Q: What does optB86b-vdW give for 6-layer MoS2 in AbA BcB CaC BcB AbA BcB stacking (stacking notation starts at the bottom, capitals mark anions) (remark: not checked against measurements)?
A: The perpendicular separation of neighbouring atomic planes across the gap between layers 1 and 2 from the bottom is 3.037 Å, the perpendicular separation of neighbouring atomic planes across the gap between layers 2 and 3 from the bottom is 3.035 Å, the perpendicular separation of neighbouring atomic planes across the gap between layers 3 and 4 from the bottom is 3.035 Å, the perpendicular separation of neighbouring atomic planes across the gap between layers 4 and 5 from the bottom is 3.036 Å and the perpendicular separation of neighbouring atomic planes across the gap between layers 5 and 6 from the bottom is 3.039 Å.